Relaxed structures from a DFT study of atomic C adsorbed on Si-terminated tetragonal WSi2(112) precovered with 12.1 O per nm²

They can include metastable forms and reference structures, such as a clean host or a free molecule. Learned potentials proposed many of the starting structures, and made any amorphous part.

A slab (O15Si60W24), relaxed in rev-vdW-DF2 with the first 48 atoms held:
99
Lattice="12.8777 0 0 -3.2607 9.6582 0 0 0 25" pbc="T T F"
Si 3.079 3.092 6
Si 9.518 3.092 6
Si -0.154 6.311 6
Si 6.285 6.311 6
Si 3.051 9.531 6
Si 9.49 9.531 6
Si 5.51 2.3 6.67
Si 11.949 2.3 6.67
Si 2.276 5.519 6.67
Si 8.715 5.519 6.67
Si -0.957 8.739 6.67
Si 5.482 8.739 6.67
W 1.479 1.485 7.322
W 7.918 1.485 7.322
W 4.685 4.705 7.322
W 11.124 4.705 7.322
W 1.451 7.924 7.322
W 7.89 7.924 7.322
Si 3.887 0.671 7.973
Si 10.326 0.671 7.973
Si 0.654 3.89 7.973
Si 7.093 3.89 7.973
Si 3.86 7.109 7.973
Si 10.299 7.109 7.973
Si 3.085 3.098 8.643
Si 9.524 3.098 8.643
Si -0.148 6.317 8.643
Si 6.29 6.317 8.643
Si 3.057 9.537 8.643
Si 9.496 9.537 8.643
W 5.493 2.283 9.294
W 11.932 2.283 9.294
W 2.26 5.503 9.294
W 8.699 5.503 9.294
W -0.973 8.722 9.294
W 5.465 8.722 9.294
Si 1.462 1.468 9.946
Si 7.901 1.468 9.946
Si 4.668 4.688 9.946
Si 11.107 4.688 9.946
Si 1.435 7.907 9.946
Si 7.874 7.907 9.946
Si 3.893 0.676 10.616
Si 10.332 0.676 10.616
Si 0.66 3.896 10.616
Si 7.099 3.896 10.616
Si 3.866 7.115 10.616
Si 10.304 7.115 10.616
W 3.076 3.103 11.222
W 9.527 3.085 11.197
W -0.145 6.305 11.197
W 6.282 6.322 11.222
W 3.061 9.524 11.197
W 9.488 9.541 11.222
Si 5.502 2.348 12.005
Si 8.708 5.567 12.005
Si -0.964 8.786 12.005
Si 11.857 2.243 12.053
Si 2.185 5.463 12.053
Si 5.391 8.682 12.052
Si 8.019 1.512 12.549
Si 11.225 4.732 12.549
Si 1.553 7.951 12.549
Si 1.589 1.53 12.581
Si 4.795 4.749 12.581
Si 8.001 7.968 12.581
W 3.994 0.682 13.118
W 7.2 3.901 13.118
W 10.405 7.121 13.118
W 10.284 0.597 13.276
W 0.612 3.816 13.276
W 3.818 7.036 13.276
O 5.871 0.694 14.506
O 9.077 3.914 14.505
O -0.596 7.133 14.505
Si 11.951 2.23 14.694
Si 3.67 2.529 14.684
Si 2.277 5.449 14.693
Si 6.875 5.748 14.683
Si 5.482 8.668 14.692
Si -2.797 8.968 14.684
O 12.173 0.509 14.864
Si 6.463 2.285 14.922
O 2.501 3.728 14.864
Si 9.668 5.505 14.922
O 5.705 6.947 14.862
Si -0.004 8.725 14.922
Si 9.332 2.288 15.026
Si -0.341 5.508 15.026
Si 2.865 8.727 15.027
O 4.995 2.837 15.637
O 8.2 6.057 15.636
O -1.472 9.276 15.637
O 7.856 2.086 15.849
O 11.061 5.305 15.848
O 1.388 8.524 15.849
O 10.773 2.495 15.882
O 1.1 5.714 15.882
O 4.306 8.933 15.883

A slab (O15Si60W24), relaxed in rev-vdW-DF2 with the first 48 atoms held:
99
Lattice="12.8777 0 0 -3.2607 9.6582 0 0 0 25" pbc="T T F"
Si 3.079 3.092 6
Si 9.518 3.092 6
Si -0.154 6.311 6
Si 6.285 6.311 6
Si 3.051 9.531 6
Si 9.49 9.531 6
Si 5.51 2.3 6.67
Si 11.949 2.3 6.67
Si 2.276 5.519 6.67
Si 8.715 5.519 6.67
Si -0.957 8.739 6.67
Si 5.482 8.739 6.67
W 1.479 1.485 7.322
W 7.918 1.485 7.322
W 4.685 4.705 7.322
W 11.124 4.705 7.322
W 1.451 7.924 7.322
W 7.89 7.924 7.322
Si 3.887 0.671 7.973
Si 10.326 0.671 7.973
Si 0.654 3.89 7.973
Si 7.093 3.89 7.973
Si 3.86 7.109 7.973
Si 10.299 7.109 7.973
Si 3.085 3.098 8.643
Si 9.524 3.098 8.643
Si -0.148 6.317 8.643
Si 6.29 6.317 8.643
Si 3.057 9.537 8.643
Si 9.496 9.537 8.643
W 5.493 2.283 9.294
W 11.932 2.283 9.294
W 2.26 5.503 9.294
W 8.699 5.503 9.294
W -0.973 8.722 9.294
W 5.465 8.722 9.294
Si 1.462 1.468 9.946
Si 7.901 1.468 9.946
Si 4.668 4.688 9.946
Si 11.107 4.688 9.946
Si 1.435 7.907 9.946
Si 7.874 7.907 9.946
Si 3.893 0.676 10.616
Si 10.332 0.676 10.616
Si 0.66 3.896 10.616
Si 7.099 3.896 10.616
Si 3.866 7.115 10.616
Si 10.304 7.115 10.616
W 3.084 3.099 11.241
W -0.168 6.3 11.19
W 6.287 6.294 11.226
W 3.058 9.537 11.209
W 9.487 9.532 11.217
W 9.538 3.099 11.309
Si 11.957 2.186 11.96
Si 5.476 2.352 12.007
Si 2.184 5.471 12.032
Si 8.664 5.577 12.019
Si -0.994 8.764 12.004
Si 5.416 8.605 12.074
Si 1.589 1.503 12.537
Si 7.973 7.923 12.484
Si 1.494 7.982 12.531
Si 7.979 1.441 12.587
Si 4.768 4.812 12.641
Si 11.242 4.768 12.582
W 3.95 0.686 13.151
W 0.633 3.816 13.21
W 3.695 7.12 13.234
W 10.386 7.129 13.176
W 10.298 0.513 13.256
W 7.175 3.926 13.272
Si 9.661 2.927 13.732
Si -0.585 2.095 14.473
O -0.569 7.072 14.461
O 5.762 0.668 14.624
Si 5.886 2.347 14.614
Si 3.347 2.494 14.617
O 2.315 3.784 14.746
O 8.988 4.053 14.714
Si 2.367 5.542 14.709
O 6.426 9.194 14.819
O 10.649 2.173 14.886
Si -2.666 8.904 14.868
Si -0.267 5.459 14.997
Si 0.014 8.639 14.959
Si 9.771 5.596 15.083
Si 5.225 8.036 15.062
Si 2.801 8.687 15.097
O 12.604 0.607 15.151
Si 7.007 5.681 15.17
O 4.627 2.893 15.604
O 6.002 6.769 15.828
O -1.347 9.074 15.845
O -1.69 5.212 15.889
O 1.147 5.732 15.859
O 1.353 8.456 15.911
O 8.42 6.015 15.982
O 4.118 8.754 16.114

A slab (CO15Si60W24), relaxed in rev-vdW-DF2 with the first 48 atoms held:
100
Lattice="12.8777 0 0 -3.2607 9.6582 0 0 0 22.5" pbc="T T F"
Si 3.079 3.092 6
Si 9.518 3.092 6
Si -0.154 6.311 6
Si 6.285 6.311 6
Si 3.051 9.531 6
Si 9.49 9.531 6
Si 5.51 2.3 6.67
Si 11.949 2.3 6.67
Si 2.276 5.519 6.67
Si 8.715 5.519 6.67
Si -0.957 8.739 6.67
Si 5.482 8.739 6.67
W 1.479 1.485 7.322
W 7.918 1.485 7.322
W 4.685 4.705 7.322
W 11.124 4.705 7.322
W 1.451 7.924 7.322
W 7.89 7.924 7.322
Si 3.887 0.671 7.973
Si 10.326 0.671 7.973
Si 0.654 3.89 7.973
Si 7.093 3.89 7.973
Si 3.86 7.109 7.973
Si 10.299 7.109 7.973
Si 3.085 3.098 8.643
Si 9.524 3.098 8.643
Si -0.148 6.317 8.643
Si 6.29 6.317 8.643
Si 3.057 9.537 8.643
Si 9.496 9.537 8.643
W 5.493 2.283 9.294
W 11.932 2.283 9.294
W 2.26 5.503 9.294
W 8.699 5.503 9.294
W -0.973 8.722 9.294
W 5.465 8.722 9.294
Si 1.462 1.468 9.946
Si 7.901 1.468 9.946
Si 4.668 4.688 9.946
Si 11.107 4.688 9.946
Si 1.435 7.907 9.946
Si 7.874 7.907 9.946
Si 3.893 0.676 10.616
Si 10.332 0.676 10.616
Si 0.66 3.896 10.616
Si 7.099 3.896 10.616
Si 3.866 7.115 10.616
Si 10.304 7.115 10.616
W 3.089 3.084 11.209
W 9.53 3.102 11.182
W -0.15 6.307 11.178
W 6.302 6.329 11.238
W 3.06 9.536 11.209
W 9.453 9.53 11.272
Si 11.896 2.298 12.029
Si 8.732 5.565 12.034
Si -0.975 8.786 12.034
Si 5.493 2.381 12.062
Si 2.175 5.415 12.063
Si 5.38 8.652 12.107
Si 8.026 1.534 12.533
Si 1.505 7.951 12.54
Si 1.639 1.503 12.608
Si 11.275 4.72 12.56
Si 4.866 4.797 12.653
Si 8.049 7.887 12.758
W 4.024 0.654 13.14
W 10.295 0.66 13.124
W 0.661 3.762 13.225
W 7.266 3.894 13.171
W 3.719 7.04 13.159
W 10.472 7.093 13.187
C 6.694 8.677 14.088
O 9.269 3.829 14.444
O 6.02 0.633 14.541
O -0.431 7.03 14.458
Si 12.087 2.037 14.699
Si 2.489 5.431 14.689
Si 3.801 2.472 14.753
O 2.699 3.724 14.846
Si -2.54 8.892 14.931
Si 6.594 2.212 14.958
Si 9.46 2.21 14.986
Si -0.147 5.41 14.999
Si 9.905 5.372 15.004
Si 5.337 7.635 14.953
Si 0.171 8.597 14.974
Si 2.996 8.652 15.017
O -0.087 0.608 15.243
Si 7.154 5.413 15.165
O 5.137 2.757 15.698
O 8.007 1.989 15.839
O 1.287 5.645 15.845
O 6.101 6.451 15.845
O 10.882 2.328 15.863
O -1.563 5.167 15.874
O 1.557 8.431 15.868
O -1.182 9.015 15.87
O 8.569 5.705 15.966
O 4.382 8.588 15.965

A slab (CO15Si60W24), relaxed in rev-vdW-DF2 with the first 48 atoms held:
100
Lattice="12.8777 0 0 -3.2607 9.6582 0 0 0 22.5" pbc="T T F"
Si 3.079 3.092 6
Si 9.518 3.092 6
Si -0.154 6.311 6
Si 6.285 6.311 6
Si 3.051 9.531 6
Si 9.49 9.531 6
Si 5.51 2.3 6.67
Si 11.949 2.3 6.67
Si 2.276 5.519 6.67
Si 8.715 5.519 6.67
Si -0.957 8.739 6.67
Si 5.482 8.739 6.67
W 1.479 1.485 7.322
W 7.918 1.485 7.322
W 4.685 4.705 7.322
W 11.124 4.705 7.322
W 1.451 7.924 7.322
W 7.89 7.924 7.322
Si 3.887 0.671 7.973
Si 10.326 0.671 7.973
Si 0.654 3.89 7.973
Si 7.093 3.89 7.973
Si 3.86 7.109 7.973
Si 10.299 7.109 7.973
Si 3.085 3.098 8.643
Si 9.524 3.098 8.643
Si -0.148 6.317 8.643
Si 6.29 6.317 8.643
Si 3.057 9.537 8.643
Si 9.496 9.537 8.643
W 5.493 2.283 9.294
W 11.932 2.283 9.294
W 2.26 5.503 9.294
W 8.699 5.503 9.294
W -0.973 8.722 9.294
W 5.465 8.722 9.294
Si 1.462 1.468 9.946
Si 7.901 1.468 9.946
Si 4.668 4.688 9.946
Si 11.107 4.688 9.946
Si 1.435 7.907 9.946
Si 7.874 7.907 9.946
Si 3.893 0.676 10.616
Si 10.332 0.676 10.616
Si 0.66 3.896 10.616
Si 7.099 3.896 10.616
Si 3.866 7.115 10.616
Si 10.304 7.115 10.616
W 9.517 3.069 11.184
W -0.144 6.323 11.176
W 6.278 6.323 11.236
W 3.069 9.523 11.181
W 3.098 3.126 11.257
W 9.507 9.575 11.448
Si 5.525 2.302 12.017
Si 11.855 2.332 11.969
Si 2.161 5.497 11.996
Si 8.71 5.52 12.013
Si 5.359 8.648 12.12
Si -0.921 8.774 12.069
Si 8.015 1.505 12.537
Si 4.896 4.645 12.509
Si 11.193 4.726 12.524
Si 1.577 7.954 12.55
Si 8.012 7.863 12.612
Si 1.647 1.572 12.69
W 10.448 7.03 13.09
W 10.328 0.549 13.207
W 4.049 0.671 13.181
W 0.544 3.89 13.164
W 7.234 3.858 13.154
W 3.772 6.959 13.27
C 12.22 0.452 14.143
O 6.019 0.638 14.447
O 9.179 3.835 14.475
O -0.468 7.059 14.543
Si -0.677 2.276 14.607
Si -2.713 8.851 14.633
Si 5.678 8.624 14.704
Si 6.992 5.683 14.793
O 3.228 5.861 14.765
Si 9.727 5.428 14.93
Si 6.684 2.182 14.997
Si 9.529 2.215 14.982
Si 2.059 4.67 15.047
O 6.009 6.986 14.995
Si 0.072 8.65 14.953
Si 2.924 8.701 14.976
Si 3.922 2.304 15.105
Si -0.333 5.43 15.07
O -1.407 9.197 15.627
O 2.937 3.43 15.74
O 8.326 5.92 15.74
O 10.991 2.456 15.783
O 1.501 8.434 15.844
O 4.391 8.815 15.78
O 8.101 1.951 15.853
O 5.339 2.532 15.937
O 11.077 5.255 15.874
O 0.96 5.336 16.127

A slab (CO15Si60W24), relaxed in rev-vdW-DF2 with the first 48 atoms held:
100
Lattice="12.8777 0 0 -3.2607 9.6582 0 0 0 22.5" pbc="T T F"
Si 3.079 3.092 6
Si 9.518 3.092 6
Si -0.154 6.311 6
Si 6.285 6.311 6
Si 3.051 9.531 6
Si 9.49 9.531 6
Si 5.51 2.3 6.67
Si 11.949 2.3 6.67
Si 2.276 5.519 6.67
Si 8.715 5.519 6.67
Si -0.957 8.739 6.67
Si 5.482 8.739 6.67
W 1.479 1.485 7.322
W 7.918 1.485 7.322
W 4.685 4.705 7.322
W 11.124 4.705 7.322
W 1.451 7.924 7.322
W 7.89 7.924 7.322
Si 3.887 0.671 7.973
Si 10.326 0.671 7.973
Si 0.654 3.89 7.973
Si 7.093 3.89 7.973
Si 3.86 7.109 7.973
Si 10.299 7.109 7.973
Si 3.085 3.098 8.643
Si 9.524 3.098 8.643
Si -0.148 6.317 8.643
Si 6.29 6.317 8.643
Si 3.057 9.537 8.643
Si 9.496 9.537 8.643
W 5.493 2.283 9.294
W 11.932 2.283 9.294
W 2.26 5.503 9.294
W 8.699 5.503 9.294
W -0.973 8.722 9.294
W 5.465 8.722 9.294
Si 1.462 1.468 9.946
Si 7.901 1.468 9.946
Si 4.668 4.688 9.946
Si 11.107 4.688 9.946
Si 1.435 7.907 9.946
Si 7.874 7.907 9.946
Si 3.893 0.676 10.616
Si 10.332 0.676 10.616
Si 0.66 3.896 10.616
Si 7.099 3.896 10.616
Si 3.866 7.115 10.616
Si 10.304 7.115 10.616
W 3.08 3.112 11.227
W 9.525 3.073 11.205
W -0.149 6.305 11.197
W 6.275 6.314 11.228
W 3.057 9.515 11.219
W 9.491 9.54 11.222
Si 5.483 2.357 12.02
Si 2.189 5.469 12.006
Si 8.693 5.537 12.025
Si 5.408 8.665 12.012
Si -1.002 8.754 12.013
Si 11.881 2.243 12.069
Si 1.581 1.506 12.531
Si 11.264 4.707 12.544
Si 8.006 7.951 12.533
Si 8.009 1.496 12.555
Si 4.82 4.804 12.637
Si 1.507 7.972 12.558
W 3.936 0.681 13.137
W 10.377 7.055 13.145
W 0.674 3.837 13.231
W 7.213 3.888 13.17
W 10.296 0.595 13.25
W 3.742 7.118 13.288
O 9.137 3.724 14.502
O -0.675 7.134 14.534
O 5.736 0.735 14.576
Si 2.262 5.481 14.611
Si 5.712 8.487 14.552
Si 3.622 2.553 14.674
Si 9.903 8.794 14.746
O 2.536 3.801 14.803
Si 7.211 5.707 14.898
Si -0.239 8.768 14.925
O 11.939 0.228 15.02
Si 11.609 1.893 15.018
Si 6.367 2.322 14.954
O 0.021 2.827 14.973
Si 9.831 5.277 14.964
Si -0.249 5.531 14.982
Si 2.437 8.784 15.008
Si 9.171 2.117 15.103
O 6.624 7.204 15.131
C 4.041 8.08 15.102
O 4.918 2.872 15.664
O -1.678 9.237 15.679
O -1.63 5.086 15.827
O 7.702 1.951 15.901
O 8.523 5.708 15.918
O 1.164 5.778 15.858
O 1.093 8.574 15.945
O 10.464 2.189 16.184

A slab (CO15Si60W24), relaxed in rev-vdW-DF2 with the first 48 atoms held:
100
Lattice="12.8777 0 0 -3.2607 9.6582 0 0 0 22.5" pbc="T T F"
Si 3.079 3.092 6
Si 9.518 3.092 6
Si -0.154 6.311 6
Si 6.285 6.311 6
Si 3.051 9.531 6
Si 9.49 9.531 6
Si 5.51 2.3 6.67
Si 11.949 2.3 6.67
Si 2.276 5.519 6.67
Si 8.715 5.519 6.67
Si -0.957 8.739 6.67
Si 5.482 8.739 6.67
W 1.479 1.485 7.322
W 7.918 1.485 7.322
W 4.685 4.705 7.322
W 11.124 4.705 7.322
W 1.451 7.924 7.322
W 7.89 7.924 7.322
Si 3.887 0.671 7.973
Si 10.326 0.671 7.973
Si 0.654 3.89 7.973
Si 7.093 3.89 7.973
Si 3.86 7.109 7.973
Si 10.299 7.109 7.973
Si 3.085 3.098 8.643
Si 9.524 3.098 8.643
Si -0.148 6.317 8.643
Si 6.29 6.317 8.643
Si 3.057 9.537 8.643
Si 9.496 9.537 8.643
W 5.493 2.283 9.294
W 11.932 2.283 9.294
W 2.26 5.503 9.294
W 8.699 5.503 9.294
W -0.973 8.722 9.294
W 5.465 8.722 9.294
Si 1.462 1.468 9.946
Si 7.901 1.468 9.946
Si 4.668 4.688 9.946
Si 11.107 4.688 9.946
Si 1.435 7.907 9.946
Si 7.874 7.907 9.946
Si 3.893 0.676 10.616
Si 10.332 0.676 10.616
Si 0.66 3.896 10.616
Si 7.099 3.896 10.616
Si 3.866 7.115 10.616
Si 10.304 7.115 10.616
W 9.533 3.07 11.193
W -0.152 6.309 11.184
W 3.05 9.531 11.18
W 9.497 9.536 11.22
W 3.093 3.117 11.259
W 6.287 6.351 11.306
Si 8.779 5.489 11.928
Si 5.518 2.311 12.02
Si -0.955 8.808 12.007
Si 11.856 2.199 12.069
Si 2.15 5.482 12.065
Si 5.335 8.717 12.085
Si 8.016 1.533 12.544
Si 4.871 4.65 12.554
Si 11.207 4.713 12.554
Si 1.561 7.964 12.562
Si 7.984 7.977 12.564
Si 1.619 1.562 12.672
W 10.429 7.101 13.039
W 7.225 3.917 13.14
W 3.99 0.689 13.191
W 0.539 3.838 13.195
W 10.262 0.6 13.257
W 3.799 7.001 13.283
Si 7.066 6.215 14.182
O 5.918 0.671 14.454
O -0.56 7.067 14.467
O 9.038 3.947 14.619
Si 12.104 2.162 14.687
Si 5.469 8.726 14.716
O 12.117 0.418 14.822
Si 9.803 5.429 14.847
O 3.21 5.856 14.758
Si 9.807 8.667 14.838
C 8.783 6.994 14.865
O 5.758 7.058 14.852
Si -0.135 8.677 14.947
Si 6.594 2.237 14.99
Si 9.437 2.273 15.017
Si -0.325 5.449 15.031
Si 2.778 8.729 14.998
Si 3.847 2.333 15.127
Si 2.047 4.685 15.061
O -1.661 8.997 15.705
O 10.889 2.485 15.83
O 2.866 3.438 15.804
O 1.325 8.469 15.821
O 4.22 8.879 15.847
O 8.006 1.993 15.861
O 5.264 2.566 15.95
O 11.09 5.277 15.853
O 0.946 5.41 16.104

A slab (O15Si60W24), relaxed in rev-vdW-DF2 with the first 48 atoms held:
99
Lattice="12.8777 0 0 -3.2607 9.6582 0 0 0 22.5" pbc="T T F"
Si 3.079 3.092 6
Si 9.518 3.092 6
Si -0.154 6.311 6
Si 6.285 6.311 6
Si 3.051 9.531 6
Si 9.49 9.531 6
Si 5.51 2.3 6.67
Si 11.949 2.3 6.67
Si 2.276 5.519 6.67
Si 8.715 5.519 6.67
Si -0.957 8.739 6.67
Si 5.482 8.739 6.67
W 1.479 1.485 7.322
W 7.918 1.485 7.322
W 4.685 4.705 7.322
W 11.124 4.705 7.322
W 1.451 7.924 7.322
W 7.89 7.924 7.322
Si 3.887 0.671 7.973
Si 10.326 0.671 7.973
Si 0.654 3.89 7.973
Si 7.093 3.89 7.973
Si 3.86 7.109 7.973
Si 10.299 7.109 7.973
Si 3.085 3.098 8.643
Si 9.524 3.098 8.643
Si -0.148 6.317 8.643
Si 6.29 6.317 8.643
Si 3.057 9.537 8.643
Si 9.496 9.537 8.643
W 5.493 2.283 9.294
W 11.932 2.283 9.294
W 2.26 5.503 9.294
W 8.699 5.503 9.294
W -0.973 8.722 9.294
W 5.465 8.722 9.294
Si 1.462 1.468 9.946
Si 7.901 1.468 9.946
Si 4.668 4.688 9.946
Si 11.107 4.688 9.946
Si 1.435 7.907 9.946
Si 7.874 7.907 9.946
Si 3.893 0.676 10.616
Si 10.332 0.676 10.616
Si 0.66 3.896 10.616
Si 7.099 3.896 10.616
Si 3.866 7.115 10.616
Si 10.304 7.115 10.616
W 3.078 3.098 11.223
W 9.524 3.09 11.187
W -0.153 6.299 11.19
W 6.28 6.324 11.229
W 3.057 9.537 11.207
W 9.506 9.529 11.204
Si 11.876 2.256 11.999
Si 2.179 5.427 12.044
Si 8.682 5.568 12.02
Si -0.976 8.768 12.003
Si 5.499 2.372 12.055
Si 5.4 8.688 12.14
Si 11.23 4.713 12.54
Si 1.481 7.978 12.528
Si 1.596 1.512 12.577
Si 8.049 1.51 12.56
Si 4.825 4.811 12.642
Si 7.997 7.966 12.58
W 3.978 0.683 13.125
W 10.394 7.082 13.127
W 10.387 0.653 13.175
W 7.226 3.904 13.19
W 3.681 7.088 13.23
W 0.614 3.788 13.257
O 9.165 3.837 14.472
O -0.621 7.123 14.499
O 5.94 0.632 14.618
Si 2.324 5.438 14.611
Si -2.888 8.927 14.637
Si 11.974 2.234 14.699
Si 3.748 2.524 14.715
O 12.083 0.477 14.767
O 2.621 3.756 14.866
Si -0.123 8.742 14.9
Si 6.53 2.223 14.971
Si 9.391 2.224 15.013
Si 9.815 5.398 14.966
Si -0.25 5.505 14.992
Si 2.696 8.665 15.11
Si 7.067 5.484 15.15
Si 4.777 7.321 15.307
O -1.586 9.282 15.602
O 5.067 2.795 15.691
O 1.194 5.743 15.826
O 7.942 1.966 15.864
O 10.803 2.439 15.909
O -1.662 5.214 15.859
O 8.486 5.785 15.929
O 1.208 8.548 15.885
O 6.043 6.521 15.966
O 3.923 8.345 16.285
